Simulation summary

- Ga7P2As4Sb (space group Cm, no. 8), neutral phosphorus-on-gallium antisite defect (P_Ga) (site 7 of 7), 42-atom host supercell: HSEsol computed largest spacing between adjacent energy levels near the Fermi level 0.326 eV, computed highest occupied to lowest unoccupied eigenvalue gap 0.326 eV
- Rh2AgSn4 (space group R-3m, no. 166), (10-11) face, 7.3 Å slab: PET-MAD-S 1.6 (machine-learned potential) surface energy σ 0.85 J/m2
- HfTiNiSi2 (space group I-4m2, no. 119), (100) face, 9.5 Å slab: r2SCAN surface energy σ 1.73 J/m2
- Ca2BiAsO6 (space group Cmc2_1, no. 36), antimony on the bismuth site (Sb_Bi), 1/4 substitution: HSE06 computed largest spacing between adjacent energy levels near the Fermi level 4.171 eV, computed highest occupied to lowest unoccupied eigenvalue gap 4.171 eV
- Nb4AlGeC2 (space group P-6m2, no. 187), neutral interstitial argon (Ar_i), 32-atom host supercell: rev-vdW-DF2 mean density of states in a window of roughly ±0.4 eV centred on E_F 0.448 states/eV per atom
- Ca2FeO3Br (space group P4/nmm, no. 129), nanosheet, number of layers: 1: LDA (remark: not the ground state) mean density of states in a window of roughly ±0.2 eV centred on E_F 0.330 states/eV per atom, spin polarisation near the Fermi level -73.94 %, maximum atom-resolved spin moment 3.631 μ_B
- CuNi2TeO6 (space group R3): r²SCAN+rVV10 maximum atom-resolved spin moment 1.671 μ_B
- RaMoF6 (space group R-3m, no. 166), chlorine on the fluorine site (Cl_F), 1/18 substitution: TASK net μ_spin per cell 6 μ_B, maximum atom-resolved spin moment 1.819 μ_B
- ordered AlP0.2As0.4Sb0.4 (space group R3m, no. 160), neutral missing aluminum atom (v_Al) (site 4 of 5), 70-atom host supercell: r2SCAN mean radial displacement of the defect's first coordination shell (positive outward) 0.042 angstrom, maximum host-atom displacement 0.170 angstrom
- YRh2B2C (space group I4/mmm, no. 139), (100) face, 7.5 Å slab: HSE06 computed E_gap 0.00 eV
- Ni2InTe (space group Pbcm, no. 57), neutral tellurium-on-indium antisite defect (Te_In), 32-atom host supercell: optPBE-vdW mean density of states in a window of roughly ±0.4 eV centred on E_F 0.569 states/eV per atom
- PbCd2STe2 (space group P3m1, no. 156), (11-20) face, 11.7 Å slab: sX-LDA conduction band minimum below the vacuum level 3.62 eV
- Bi2Pd (space group Fm-3m, no. 225), neutral missing bismuth atom (v_Bi), Pd-rich environment, 24 atoms per supercell: MS-B86bl (remark: doubtful: it includes the strain energy of another functional's geometry) E_form 0.94 eV
- SrPtCu4 (space group P-6m2, no. 187), europium on the strontium site (Eu_Sr), 1/6 substitution: PBEsol mean density of states in a window of roughly ±0.4 eV centred on E_F 0.513 states/eV per atom, spin polarisation near the Fermi level 42.93 %, net μ_spin per cell 6.905 μ_B, maximum atom-resolved spin moment 6.644 μ_B
- ReSTe (space group I-4m2, no. 119): mTASK computed largest spacing between adjacent energy levels near the Fermi level 0.411 eV, computed highest occupied to lowest unoccupied eigenvalue gap 0.411 eV
- Ti2Zn5Sn (space group Pbam, no. 55), cadmium on the zinc site (Cd_Zn) (site 3 of 3), 1/20 substitution: MACE-MPA-0 (machine-learned potential) ΔE_sub 0.45 eV
- MnFe3B4 (space group Pmm2, no. 25): PBEsol mean density of states in a window of roughly ±0.4 eV centred on E_F 0.695 states/eV per atom, spin polarisation near the Fermi level -35.73 %, maximum atom-resolved spin moment 1.562 μ_B
- La6InPb2 (space group P-62m, no. 189): r2SCAN mean atomic volume 34.5 A^3/atom
- ScHfCuGa (space group F-43m, no. 216), (110) face, 6.9 Å slab: r2SCAN (remark: doubtful) net spin moment 0.22 Bohr magnetons per atom
- CsNaZnS2 (space group C2/c, no. 15): r2SCAN formation enthalpy -1.24 eV atom⁻¹
- Hf4Ti4C5 (space group R3m, no. 160), phosphorus on the carbon site (P_C) (site 3 of 3), 1/10 substitution: r2SCAN unit cell dimension a 6.390 angstrom, c-axis lattice parameter 15.96 angstrom, average distance from the impurity site to the 6 nearest atoms 2.448 angstrom, volume change per atom 4.345 %
- Rb2MgCl2I2 (space group I4/mmm, no. 139), (100) face, 7.6 Å slab: HISS+SOC computed smallest valence-to-conduction band gap at the same k-point 4.190 eV
- RbErO2 (space group R-3m, no. 166), zirconium on the erbium site (Zr_Er), 1/7 substitution: OFR2 computed largest spacing between adjacent energy levels near the Fermi level 1.706 eV, computed highest occupied to lowest unoccupied eigenvalue gap 0.000 eV
- Ba2NF (space group R-3m, no. 166), (10-10) face, 3.4 Å slab: r²SCAN+D3(BJ) surface energy σ 0.71 J/m2
- ordered In0.875Ga0.125Se0.5S0.5 (space group P3m1, no. 156), iodine on the sulfur site (I_S) (site 2 of 4), 1/12 substitution: LDA (remark: doubtful: it includes the strain energy of another functional's geometry) ΔE_sub 1.08 eV
- Hf3Se2 (space group I4/mmm): r²SCAN+D3(BJ) formation enthalpy -1.09 eV atom⁻¹
- BaRhIrSn2 (space group I-4m2), Cs substituting for Ba, 1 in 5: N12 mean density of states in a window of roughly ±0.4 eV centred on E_F 0.441 states/eV per atom
- Ba2ZnBi2 (space group C2/c, no. 15), tin on the bismuth site (Sn_Bi), 1/12 substitution: r2SCAN unit cell dimension a 10.22 angstrom, unit-cell parameter b 14.48 angstrom, c-axis lattice parameter 7.140 angstrom, average distance from the impurity site to the 2 nearest atoms 2.736 angstrom, volume change per atom -0.299 %
- ordered Sc2Hf2.5Zr0.5Co2 (space group P1, no. 1): HSE06 (remark: doubtful: it includes the strain energy of another functional's geometry) alloy formation enthalpy from the C2/m parent compounds Sc2Zr3Co2 and Sc2Hf3Co2 1.059 meV/atom
- Mo4Pt3Ag (space group Cmm2, no. 35), neutral missing silver atom (v_Ag), vs. pure elements, 32 atoms/cell: HSE06 (remark: doubtful: it includes the strain energy of another functional's geometry) E_form 1.29 eV
- YRu4Sn6 (space group I-42m, no. 121), indium on the tin site (In_Sn) (site 1 of 2), 1/18 substitution: LDA mean density of states in a window of roughly ±0.4 eV centred on E_F 0.660 states/eV per atom
- NiCu3 (space group P4/mmm, no. 123), (110) face, 3.5 Å slab: r2SCAN net spin moment 0.16 Bohr magnetons per atom